[r²SCAN with half a core hole] a-In–Ga–Zn–O with cation ratio In:Ga:Zn = 2:1:3, O atom (neighbours Zn at 1.98 Å (which has 4 O), In at 2.05 Å (4 O), In at 2.22 Å (6 O); 2.28 Å from the defect) at an O vacancy (charge +2; the missing O was bonded to 3 In and 1 Zn; nearest metals Zn at 2.1 Å, In at 2.2 Å, In at 2.4 Å, In at 2.6 Å and In at 3.5 Å), broadened by 1 eV, energy scale aligned to the experimental peak of ZnO (remark: not checked against measurements; a learned potential made the glass; includes a lasting rearrangement of the glass): O K-edge absorption intensity at the top of peak 1 of 4 (as a cross section) = 0.87 Mb, O K-edge absorption cross section at the 2nd of 4 peaks = 1.28 Mb, maximum cross-section of the 3rd of 4 peaks in the O K-edge absorption spectrum = 0.74 Mb, cross section at the 4th of 4 maxima in the O K-edge XANES = 0.47 Mb
[LAK on r²SCAN geometries] amorphous gallium-zinc oxide (2:1 Ga:Zn), O atom (bonded to 3 Ga; 2.96 Å from the defect) at interstitial H (charge -1; as a hydroxyl; nearest metals Ga at 2.4 Å, Zn at 2.5 Å, Zn at 2.7 Å, Ga at 3.2 Å and Ga at 3.2 Å) (remark: such values missed their lab check; a learned potential made the glass; metals trap two of the electrons): oxygen-17 quadrupolar coupling C_Q = 5.32 MHz
[HSE] β-silicon nitride (P63/m), C substitutional on Si next to a Hf substitutional on Si, charge -1, spin 1/2, about Cs symmetry, nucleus: Si with 4 N at 1.73 to 1.78 Å, 2.89 Å from the atom with the most spin, mean of 2 alike: Voronoi atomic spin population ρ = 0.023 electrons, site-projected net spin of s character (PAW sphere) = 0.005 electrons, atomic p spin population ρ_p (PAW sphere) = 0.008 electrons, atomic d spin population ρ_d (PAW sphere) = 0.004 electrons
[GGA-PBEsol] polar Pca2₁ Hf0.5Zr0.5O2 with cation-site fractions of 3.12% Ga and 3.12% P, zero stress, single Hf15Zr15GaPO64 SQS cell, homogeneous polarization switching with polar and spacer layers interchanged (remark: not checked against measurements): relative energy of the reversed state (initial state = 0, dopants not redistributed) = -8.7 meV per formula unit, spontaneous polarization P_s (half the switched charge along c) = 45.2 μC/cm2